{"compound": "IrAuS4", "space_group": "P2/m", "system": "+2.25% biaxial strain in the (001) plane", "method": "MACE-MPA-0 (machine-learned potential)", "volume [Å³ per atom]": 19.9}
{"compound": "Hf5Zn3", "space_group": "P4/mmm", "system": "-2% biaxial strain in the (001) plane", "method": "r²SCAN", "volume [Å³ per atom]": 18.8}